A neutral Zr-on-Hf antisite in HfZrRuRh (F-43m) (32-atom cell) was studied in HSE06, where its DOS near EF (about ±0.4 eV) equals 0.648 states/eV per atom.